Computed values

When InAl₂Sb₃ (#8) (Cm ordered phase, 50% dissimilar pairs) is calculated with rSCAN (remark: doubtful: it includes the strain energy of another functional's geometry), the heat of formation is -0.2 eV per atom.

When Pb₂ZrTiO₆ (#123) is calculated with DFT (r2SCAN) (remark: doubtful: it includes the strain energy of another functional's geometry), the heat of formation is -2.6 eV per atom.

We ran DFT (r2SCAN) on Hf₄In₂CN (#164) (remark: doubtful: it includes the strain energy of another functional's geometry) and found that its heat of formation is -1.0 eV per atom.

We ran DFT (LDA) on Sb₂GaAs₃ (#119) and found that its heat of formation is 0.2 eV per atom.

When full-Heusler CrRu2Al (Fm-3m) is calculated with DFT-PBEsol (remark: not the ground state), the heat of formation is -0.3 eV per atom.

We ran DFT (r2SCAN) on Fe₄S₃F₅ (#63) (remark: not the ground state; doubtful: it includes the strain energy of another functional's geometry) and found that its heat of formation is -1.5 eV per atom.

We ran DFT-PBE on Zr2Nb3CN4 (Immm) and found that its heat of formation is -1.2 eV per atom.

When HfCrN₂ (#187) is calculated with LAK (remark: doubtful: it includes the strain energy of another functional's geometry), the heat of formation is -0.9 eV per atom.

We ran DFT (r2SCAN) on spinel CdCr2S4 (Fd-3m) (remark: doubtful: it includes the strain energy of another functional's geometry) and found that its heat of formation is -1.0 eV per atom.

When MgZn₂O₃ (#186) is calculated with LAK (remark: doubtful: it includes the strain energy of another functional's geometry), the heat of formation is -2.2 eV per atom.

When Hf₃NbO₈ (#65) is calculated with DFT-PBE (remark: doubtful: it includes the strain energy of another functional's geometry), the heat of formation is -3.2 eV per atom.

When Sr₂Cu₂CrO₅ (#71) is calculated with PBE+U, the heat of formation is -2.0 eV per atom.

We ran vdW-DF on Cu₂InGaO₄ (#12) (remark: doubtful: it includes the strain energy of another functional's geometry) and found that its heat of formation is -1.2 eV per atom.

We ran DFT-PBEsol on ZrTa₂TiSi₄ (#25) (remark: doubtful) and found that its heat of formation is -0.4 eV per atom.

When K₂CuFeH₆ (#123) is calculated with DFT-PBE, the heat of formation is 0.0 eV per atom.

We ran rev-vdW-DF2 on Pt₂SSeTe₂ (#156) and found that its heat of formation is -0.4 eV per atom.